First-principles data

When the Σ37 (750)[001] symmetric tilt grain boundary in fcc Rh is calculated with RPBE (remark: not checked against measurements), the work of separation into two free surfaces is 3.14 J/m².
When the Σ5 (001) twist grain boundary in fcc Cu is calculated with r2SCAN (remark: not checked against measurements), the work of separation into two free surfaces is 2.66 J/m².
We ran r2SCAN on the Σ5 (670)/(9-20)[001] asymmetric tilt boundary in an fcc Ir bicrystal (remark: not checked against measurements) and found that its work of separation into two free surfaces is 4.88 J/m².
When the fcc Al Σ9 (221)[1-10] symmetric tilt GB is calculated with r2SCAN (remark: not checked against measurements), the work of separation into two free surfaces is 1.55 J/m².
We ran PBEsol on the bcc Mo(110) / 7.1 O atoms per nm² / bcc Mo(110) junction (listed from the bottom up, close-packed rows parallel) (remark: the same calculation in r2SCAN missed its lab check; an idealized interface; a lower structure may exist) and found that its interface-stack work of separation, weakest plane is 3.41 J/m².
We ran RPBE on the Σ75 (7-51)[11-2] symmetric tilt grain boundary in bcc W (remark: not checked against measurements) and found that its work of separation into two free surfaces is 4.28 J/m².
We ran PBEsol on the Σ17 (223)/[1-10] symmetric tilt GB in B1-TaC (remark: not checked against measurements) and found that its work of separation into two free surfaces is 5.30 J/m².
When the (11-26) symmetric tilt boundary about the [1-100] axis in hexagonal close-packed Ru is calculated with PBEsol (remark: not checked against measurements), the work of separation into two free surfaces is 5.27 J/m².
We ran RPBE on the (30-31) symmetric tilt boundary about the [1-210] axis in hexagonal close-packed Zr (remark: not checked against measurements; a lower structure may exist; the work of separation may be too high; may not be converged; may depend on the cell's size) and found that its work of separation into two free surfaces is 2.72 J/m².
We ran PBEsol on the Cu(111)/Ru(0001) (fcc/hcp) contact with 6.8 at./nm² of interfacial N (listed from the bottom up, matched at 13:12 surface cells, strained by up to 1.4%, each crystal's close-packed rows turned from the last one's by 16°) (remark: the same calculation in r2SCAN missed its lab check; an idealized interface) and found that its interface-stack work of separation, weakest plane is 2.30 J/m².
We ran r2SCAN on the Σ3 (55-4)/(-1-18)[1-10] asymmetric tilt grain boundary in bcc Nb (remark: not checked against measurements) and found that its work of separation into two free surfaces is 4.46 J/m².
We ran r2SCAN on the (31-43) twin boundary in WC-type MoP (remark: not checked against measurements) and found that its work of separation into two free surfaces is 2.77 J/m².
We ran r2SCAN on the (312) twin boundary of C11b-WSi2 (remark: not checked against measurements) and found that its work of separation into two free surfaces is 2.84 J/m².
When the Σ77 (8-23)[11-2] symmetric tilt grain boundary in CsCl-type RuAl is calculated with r2SCAN (remark: not checked against measurements), the work of separation into two free surfaces is 3.65 J/m².
We ran PBEsol on the Σ25 (430)[001] symmetric tilt grain boundary in CsCl-type NiAl (remark: not checked against measurements; may depend on the cell's size) and found that its work of separation into two free surfaces is 3.09 J/m².
We ran PBEsol on F at 7.7 atoms per nm² sandwiched by FeB-type TiSi(010) on either side (listed from the bottom up, close-packed rows parallel) (remark: the same calculation in r2SCAN missed its lab check; an idealized interface) and found that its interface-stack work of separation, weakest plane is 1.52 J/m².